Simulation summary

bare tetragonal SrTiO3(001), TiO2-ended, ordered monolayer of the thiol C18H38S (R-SH → RS* + H*, R = octadecyl, H* on a surface anion), 3.3 molecules per nm², 1 per cell
functional: rev-vdW-DF2
number of gauche bonds in the tails: 0 per cell
mean number of bonds to the surface: 1 per molecule
bond length from the molecule's S to the surface's Ti: 2.36 Å

bare m-ZrO2(-111) surface, ordered monolayer of the phosphonic acid C11H25O4P (R-PO(OH)2 → RPO3H* + H*, R = 11-hydroxyundecyl, H* on a surface anion), 2.25 molecules per nm², 1 per cell
functional: rev-vdW-DF2
remark: protons moved, so the layer isn't quite the equation's product
number of gauche bonds in the tails: 0 per cell
mean number of bonds to the surface: 3 per molecule
mean bond length from the molecule's O to the surface's Zr: 2.20 Å

pristine (110) face of RuO2, ordered monolayer of the phosphonic acid C8H19O3P (R-PO(OH)2 → RPO3H* + H*, R = octyl, H* on a surface anion), 5.1 molecules per nm², 2 per cell
functional: rev-vdW-DF2
remark: r2SCAN+rVV10's magnetism here may be an artefact; not every molecule is bonded to the surface; protons moved, so the layer isn't quite the equation's product; without spin, though the layer may be magnetic
number of gauche bonds in the tails: 0 per cell
mean number of bonds to the surface: 1 per molecule
mean bond length from the molecule's O to the surface's Ru: 2.08 Å

α-Al2O3 (surface orientation (0001), no adsorbates), ordered monolayer of the thiol C18H38S (R-SH → RS* + H*, R = octadecyl, H* on a surface anion), 2.56 molecules per nm², 1 per cell
functional: rev-vdW-DF2
number of gauche bonds in the tails: 0 per cell
mean number of bonds to the surface: 1 per molecule
bond length from the molecule's S to the surface's Al: 2.20 Å

pristine (110) face of RuAl, ordered monolayer of the alkyne C14H26 (R-C≡CH → RCC* + ½ H2, R = dodecyl), 3.99 molecules per nm², 1 per cell
functional: rev-vdW-DF2
remark: r2SCAN+rVV10's magnetism here may be an artefact
number of gauche bonds in the tails: 0 per cell
mean number of bonds to the surface: 6 per molecule
mean bond length from the molecule's C to the surface's Al: 2.04 Å
mean bond length from the molecule's C to the surface's Ru: 2.17 Å

bare TiC(100), ordered monolayer of the thiol C4H10S (R-SH → RS* + ½ H2, R = butyl), 5.36 molecules per nm², 1 per cell
functional: rev-vdW-DF2
number of gauche bonds in the tails: 0 per cell
mean number of bonds to the surface: 3 per molecule
bond length from the molecule's S to the surface's C: 1.83 Å
mean bond length from the molecule's S to the surface's Ti: 2.54 Å